{"formula": "(2×1)-O/W(110) with 1/2 ML of O at 3-fold sites", "case": "reaction MoO2Cl2 → MoO2Cl* + Cl*, 1.13 nm² slab cell, gas phase at 10 Pa", "xc": "transition-state theory on rev-vdW-DF2//r2SCAN+rVV10", "remark": "this method missed its lab check on sticking probabilities; a lower path may exist; a structure isn't fully relaxed; other bonds change too", "log10 of the reverse rate constant in s⁻¹ (250 °C)": 6.4}
{"formula": "bare TiN(100)", "case": "reaction C6H9* + H2 → BuCCH + H* at a full inhibitor layer of 1-hexyne (bound by BuCCH → C6H9* + ½ H2; 5.6 per nm²), 1.78 nm² cell", "xc": "rev-vdW-DF2//r2SCAN+rVV10", "remark": "r2SCAN+rVV10 missed its lab check on layers' densities and losses", "activation barrier (from the adsorbed state) [eV]": 0.63, "transition-state energy (relative to the separated reactants) [eV]": 0.34, "reaction energy (from the separated reactants to the adsorbed products) [eV]": 0.19, "reaction energy (from the separated reactants to the separated products) [eV]": 1.41, "reaction energy (from the separated reactants to the separated products, with the surface annealed) [eV]": 0.91, "desorption energy of the gaseous product [eV]": 1.22}
{"formula": "clean (110) facet of Mo", "case": "reaction Ta(NtBu)(NMe2)3 → Ta(NtBu)(NMe2)2* + NMe2* (Ta(NtBu)(NMe2)3 = (tert-butylimido)tris(dimethylamido)tantalum) at a full inhibitor layer of (dimethylamino)trimethylsilane (bound by SiMe3(NMe2) → SiC5H14N* + ½ H2; 2.0 per nm²), less one molecule per cell,, lateral cell area: 1.54 nm²", "xc": "r2SCAN+rVV10", "reacting Ta-N distance at the transition state [Å]": 2.99, "reacting N-Mo distance at the transition state [Å]": 2.10}
{"formula": "amorphous Al2O3 with 7.2 OH per nm²", "case": "reaction O-H* + MoO2Cl2 → O-MoO2Cl* + HCl at a full inhibitor layer of butylsilane (bound by SiH3(nBu) + H* → SiC4H11* + H2; 2.7 per nm²), 1.11 nm² cell, gas at 10 Pa", "xc": "transition-state theory on HSE06-D3(BJ)//r2SCAN+rVV10", "remark": "not checked against measurements; one patch of a glass that a learned potential made; the slab has a lower form; with estimated vibrations", "log10 of the net rate per site in s⁻¹, ignoring competing reactions (250 °C)": 3.7, "log10 of the net rate per site in s⁻¹, ignoring competing reactions (400 °C)": 2.7, "log10 of the net rate per site in s⁻¹, ignoring competing reactions (550 °C)": 2.0}
{"formula": "clean (0001) facet of Ru", "case": "H2O adsorbed on a full inhibitor layer of isopropanol (bound by iPrOH → C3H7O* + ½ H2; 3.8 per nm²), lateral cell area: 1.57 nm²", "xc": "optB88-vdW//r2SCAN+rVV10", "remark": "r2SCAN+rVV10 missed its lab check on layers' densities and losses; includes a rearrangement of the surface", "molecular adsorption energy (negative if bound) [eV]": -0.52}
{"formula": "amorphous HfO2 with 6.7 OH per nm²", "case": "reaction O-[C6H15Si]* + Hf(NMe2)4 → O-Hf(NMe2)3* + [C6H15Si]NMe2 (Hf(NMe2)4 = tetrakis(dimethylamido)hafnium) at a full inhibitor layer of butyl(dimethylamino)dimethylsilane (bound by SiMe2(nBu)(NMe2) + H* → SiC6H15* + C2H7N; 2.5 per nm²), 1.19 nm² cell, gas at 10 Pa", "xc": "transition-state theory on r2SCAN+rVV10", "remark": "not checked against measurements; from a constrained structure, not a true saddle; one patch of a glass that a learned potential made; with estimated vibrations", "log10 of the prefactor of the reaction from the adsorbed state in s⁻¹ (250 °C)": 7.5, "log10 of the rate constant of the reaction from the adsorbed state in s⁻¹ (250 °C)": -33.5}
{"formula": "clean (111) facet of Cu", "case": "tris(tert-butoxy)(hydroxy)silane adsorbed on a full inhibitor layer of butanethiol (bound by BuSH → C4H9S* + ½ H2; 6.1 per nm²), lateral cell area: 1.48 nm²", "xc": "transition-state theory on optB88-vdW//r2SCAN+rVV10", "remark": "not checked against measurements; with estimated vibrations", "log10 of the rate constant of molecular desorption in s⁻¹ (150 °C)": 11.2, "log10 of the rate constant of molecular desorption in s⁻¹ (250 °C)": 12.8}
{"formula": "amorphous Si3N4 with surface densities of 4.3 NH2 and 4.3 NH per nm²", "case": "HfCl4 adsorbed on a full inhibitor layer of pinacolborane (bound by HBpin + H* → BC6H12O2* + H2; 1.7 per nm²), lateral cell area: 1.16 nm²", "xc": "r2SCAN+rVV10", "remark": "one patch of a glass that a learned potential made; the slab has a lower form", "shortest distance from the molecule's Cl to the surface's H [Å]": 2.49, "shortest distance from the molecule's Hf to the surface's N [Å]": 2.31, "height of the precursor's Hf above the undisturbed layer's top heavy atom [Å]": -4.1, "net Bader charge of the adsorbed molecule [e]": -0.14}
{"formula": "θ-TaN(0001), with a full layer of NH in the places of the next N", "case": "reaction N-H* + Hf(NMe2)4 → N-Hf(NMe2)3* + HNMe2 (Hf(NMe2)4 = tetrakis(dimethylamido)hafnium), 0.89 nm² cell", "xc": "RPBE//r2SCAN+rVV10", "remark": "not checked against measurements; a structure isn't fully relaxed; its electronic state is in doubt; the gaseous product is hardly bound there", "reaction energy (from the separated reactants to the adsorbed products) [eV]": 2.60}
{"formula": "native-oxide model for ruthenium consisting of a disordered RuO2 layer on Ru(0001) with 3.8 OH per square nanometre", "case": "HfCl4 adsorbed on a full inhibitor layer of butanethiol (bound by BuSH + OH* → C4H9S* + H2O; 3.8 per nm²), less one molecule per cell,, lateral cell area: 1.57 nm²", "xc": "transition-state theory on rev-vdW-DF2//r2SCAN+rVV10", "remark": "not checked against measurements; its electronic state is in doubt; one patch of a glass that a learned potential made; the reference layer relaxed to a lower form; with estimated vibrations", "Arrhenius activation energy of molecular desorption (250 °C) [eV]": 1.32, "log10 of the rate constant of molecular desorption in s⁻¹ (150 °C)": 3.0, "log10 of the rate constant of molecular desorption in s⁻¹ (250 °C)": 6.0, "log10 of the rate constant of molecular desorption in s⁻¹ (350 °C)": 8.0}
{"formula": "amorphous SiO2 with 4.1 OH/nm²", "case": "reaction O-H* + Mo(MeCp)(CO)2(NO) → O-Mo(CO)2(NO)* + MeCpH (Mo(MeCp)(CO)2(NO) = dicarbonyl(methylcyclopentadienyl)(nitrosyl)molybdenum) at a full inhibitor layer of bis(dimethylamino)dimethylsilane (bound by SiMe2(NMe2)2 + H* → SiC4H12N* + C2H7N; 2.1 per nm²), less one molecule per cell,, lateral cell area: 1.45 nm²", "xc": "optB88-vdW//r2SCAN+rVV10", "remark": "not checked against measurements; one patch of a glass that a learned potential made; the reference layer relaxed to a lower form; the slab has a lower form", "reaction energy (from the separated reactants to the adsorbed products) [eV]": -0.27, "reaction energy (from the separated reactants to the separated products) [eV]": 1.03}
{"formula": "Si(100)-(2×1) with one Si–OH and one Si–H per dimer and all Si–OH sites along the same edge of the row", "case": "reaction Ru(tmm)(CO)3 → Ru(tmm)(CO)2* + CO (Ru(tmm)(CO)3 = tricarbonyl(trimethylenemethane)ruthenium) at a full inhibitor layer of (dimethylamino)trimethylsilane (bound by SiMe3(NMe2) + H* → SiC3H9* + C2H7N; 3.4 per nm²), lateral cell area: 1.18 nm²", "xc": "optB88-vdW//r2SCAN+rVV10", "remark": "not checked against measurements; a surface atom is drawn up, over an unknown barrier; from a constrained structure, not a true saddle; its electronic state is in doubt; other bonds change too", "transition-state energy (relative to the separated reactants) [eV]": 4.71, "activation barrier (from the adsorbed state) [eV]": 5.25, "shift of the transition-state energy by the inhibitor (inhibited less uninhibited surface, each at its best site) [eV]": 3.76}